DFT results

Crystal  Space group  System  Method  Remark  Result
intermetallic AuCu5Sn6  C2/m  -  GGA-PBE  -  energy of formation 0.02 eV/atom
potassium scandium oxide KScO2  R-3m  -0.8% isotropic strain within the (0001) plane  MACE-MPA-0 (machine-learned potential)  without LO-TO splitting  top optical phonon 507 cm-1
BaNi2GeSi  I4mm  -  GGA-PBE  -  volume 20.3 Å³/atom
TiCoGe2  P4/mmm  -  MACE-MPA-0 (machine-learned potential)  -  energy of formation -0.21 eV/atom
indium gallium antimonide In2GaSb3  Imm2  -  GGA-PBEsol  -  elastic Debye temperature 211.4 K
marcasite iron disulfide  Pnnm  -  HSE  -  calculated smallest direct gap 2.746 eV
copper indium aluminum oxide Cu3In2AlO6  C2/m  -  TPSS  doubtful: it includes the strain energy of another functional's geometry  energy of formation -1.41 eV/atom
ZrGeSi2O8  P3m1  on the lattice of TiGeSi2O8  r²SCAN  -  mean distance to the nearest neighbour 1.641 Å; mean distance from the Zr site to its 4 nearest neighbours 1.877 Å